DFT results

crystal; space group; system; method; remark; result
TiAl; No. 123; SISF on (111), R = 1/6[11-2], in-plane biaxial strain ε = −2%; LDA on r²SCAN geometries; the same calculation in r2SCAN missed its lab check; planar fault energy 187 mJ/m²
InP; No. 216; (111) nanotwin three interplanar spacings thick, both interfaces combined; DFT-r2SCAN; not checked against measurements; "planar fault energy 18.8 mJ/m²; unrelaxed fault energy 19.3 mJ/m²"
ZnSe; F-43m; extrinsic stacking fault on (111); LDA on r²SCAN geometries; not checked against measurements; planar fault energy 22.2 mJ/m²
Ag; No. 225; extrinsic stacking fault (ESF) on (111); LDA on r²SCAN geometries; not checked against measurements; planar fault energy 29.7 mJ/m²
SiC; No. 216; (111) intrinsic stacking fault, in-plane biaxial strain of −2% (negative = compressive); PBEsol on r²SCAN geometries; not checked against measurements; planar fault energy -23.2 mJ/m²
InN; No. 186; intrinsic I_2 fault on the (0001) plane, 2×10²⁰ e⁻/cm³ in the conduction band; LDA on r²SCAN geometries; not checked against measurements; planar fault energy 66.7 mJ/m²
Rh; No. 225; (111) intrinsic stacking fault, ε_xx = ε_yy = +2%, with x and y in the plane; DFT-r2SCAN; not checked against measurements; planar fault energy 207 mJ/m²
BN; No. 216; four-layer ABAB-stacked (hexagonal) inclusion on (111), both interfaces combined; PBEsol on r²SCAN geometries; not checked against measurements; planar fault energy 377 mJ/m²
AlAs; No. 216; (111) coherent twin boundary, rotation twin, hole density of 10×10²⁰ /cm³ in the valence band; PBEsol on r²SCAN geometries; not checked against measurements; planar fault energy 6.0 mJ/m²
NbC; No. 225; cation-plane coherent twin interface on (111); LDA on r²SCAN geometries; not checked against measurements; planar fault energy 165 mJ/m²
Cd; No. 194; (10-12) coherent twin boundary, laterally displaced from the ideal structure; DFT-r2SCAN; not checked against measurements; planar fault energy 83.2 mJ/m²
InAs; No. 216; (111) intrinsic stacking fault, normal strain of −3% across the plane (negative = compressive), σ_⊥ held at the resulting value and its work included; LDA on r²SCAN geometries; not checked against measurements; planar fault energy 43.7 mJ/m²
GaN; F-43m; inclusion of four hexagonally stacked layers on (111), both faces together; LDA on r²SCAN geometries; not checked against measurements; planar fault energy -82.5 mJ/m²
GaP; No. 216; anti-phase boundary on the (110) plane, offset in-plane from the ideal structure, free-electron density n_e = 10×10²⁰/cm³; LDA on r²SCAN geometries; not checked against measurements; planar fault energy 469 mJ/m²
Ge; No. 227; (111) nanotwin three interplanar spacings thick, both interfaces combined; LDA on r²SCAN geometries; not checked against measurements; planar fault energy 64.2 mJ/m²
GaSb; No. 216; anti-phase boundary on the (112) plane, per-boundary average, two distinct boundaries; PBEsol on r²SCAN geometries; "not checked against measurements; the two boundaries charge each other, so it depends on their spacing"; planar fault energy 259 mJ/m²
Y; No. 194; intrinsic I_2 fault on the (0001) plane; PBEsol on r²SCAN geometries; not checked against measurements; planar fault energy 61.5 mJ/m²
ZrC; No. 225; (111) CTB centred on an anion layer; DFT-r2SCAN; not checked against measurements; planar fault energy 1893 mJ/m²
ZnTe; No. 216; (111) coherent twin boundary, twin of rotation type, equibiaxial in-plane tensile strain of 2%; LDA on r²SCAN geometries; not checked against measurements; planar fault energy 16.1 mJ/m²
ZnO; No. 186; (0001) intrinsic stacking fault with ...ABABCBCB... stacking, normal strain of −3% across the plane (negative = compressive), σ_⊥ held at the resulting value and its work included; DFT-r2SCAN; not checked against measurements; planar fault energy 43.8 mJ/m²
AlSb; No. 216; anti-phase boundary on the (110) plane, at a hole carrier density n_h of 10×10^20 cm^-3; PBEsol on r²SCAN geometries; not checked against measurements; planar fault energy 336 mJ/m²
BeSe; No. 216; (111) nanotwin three interplanar spacings thick, both interfaces combined; PBEsol on r²SCAN geometries; not checked against measurements; planar fault energy 21.6 mJ/m²
InSb; No. 216; anti-phase boundary on the (110) plane, with in-plane displacement from the ideal configuration, normal strain ε_⊥ = −3%, including work against constant σ_⊥; PBEsol on r²SCAN geometries; not checked against measurements; planar fault energy 195 mJ/m²
BAs; F-43m; coherent twin boundary on (111), a rotation twin, with 10×10²⁰ free electrons per cm³; PBEsol on r²SCAN geometries; not checked against measurements; planar fault energy 16.9 mJ/m²
Si; No. 227; (111) intrinsic stacking fault, normal strain of +3% across the plane (positive = tensile), σ_⊥ held at the resulting value and its work included; HSE06 on r²SCAN geometries; not checked against measurements; planar fault energy 33.9 mJ/m²
Ti; No. 194; intrinsic I_2 fault on the (0001) plane, normal strain of −3% across the plane (negative = compressive), σ_⊥ held at the resulting value and its work included; PBEsol on r²SCAN geometries; not checked against measurements; planar fault energy 360 mJ/m²
AlN; No. 186; (0001) intrinsic stacking fault with ...ABABCBCB... stacking, normal strain of +3% across the plane (positive = tensile), σ_⊥ held at the resulting value and its work included; DFT-r2SCAN; not checked against measurements; planar fault energy 73.0 mJ/m²
Cu3Au; No. 221; (111) coherent twin boundary, normal strain of +3% across the plane (positive = tensile), σ_⊥ held at the resulting value and its work included; DFT-r2SCAN; not checked against measurements; planar fault energy 20.5 mJ/m²
Ir3Ta; No. 221; SISF on (111), R = 1/3[-1-12]; PBEsol on r²SCAN geometries; the same calculation in r2SCAN missed its lab check; planar fault energy 2.9 mJ/m²
Mg; No. 194; I3 (T2) fault on the (0001) plane; LDA on r²SCAN geometries; not checked against measurements; planar fault energy 42.6 mJ/m²
ZnS; No. 216; four-layer ABAB-stacked (hexagonal) inclusion on (111), both interfaces combined; LDA on r²SCAN geometries; not checked against measurements; planar fault energy 33.7 mJ/m²
RuAl; No. 221; anti-phase boundary on the (110) plane, R = 1/2[1-11], after in-plane sliding away from the ideal structure; RPBE on r²SCAN geometries; the same calculation in r2SCAN missed its lab check; planar fault energy 557 mJ/m²